transition-state theory on optB88-vdW//r²SCAN+rVV10 (no better than guessing on published processes) predicts that the initial uptake of (cyclopentadienyl)tris(dimethylamido)hafnium after the inhibitor acetylacetone (enol) (100 Pa; a full layer wherever it stays) on bare Cu(111) surface relative to amorphous SiO₂ with 4.1 OH nm⁻² (precursor at 10 Pa) (remark: r2SCAN+rVV10 missed its lab check on sticking probabilities; first steps on ideal surfaces, not a film's selectivity; one patch of a glass that a learned potential made; the slab has a lower form; this approach missed its lab check on selectivity; uptake on Cu(111) is rough) has a log10[uptake rate on Cu(111) / uptake rate on SiO₂] at 150 °C of -0.1, a log10[uptake rate on Cu(111) / uptake rate on SiO₂] at 250 °C of -0.8 and a log10[uptake rate on Cu(111) / uptake rate on SiO₂] at 350 °C of -1.6.